Simulation summary

the Σ57 (445)[1-10] symmetric tilt grain boundary in fcc Rh was studied in RPBE (remark: the same calculation in r2SCAN missed its lab check), where its grain boundary energy equals 1.006 J m⁻².